Simulation summary

* adsorbed CH3O layer on N-terminated ε-phase TaN(10-11), in-plane cell area 1.12 nm²: rev-vdW-DF2 work function Φ at 5.4 nm⁻² 3.39 eV, average Bader charge per adsorbate at a coverage of 5.4 nm⁻² -0.59 e, work function Φ at 6.3 nm⁻² 3.41 eV, average Bader charge per adsorbate at a coverage of 6.3 nm⁻² -0.60 e, work function Φ at 7.1 nm⁻² 3.22 eV, average Bader charge per adsorbate at a coverage of 7.1 nm⁻² -0.61 e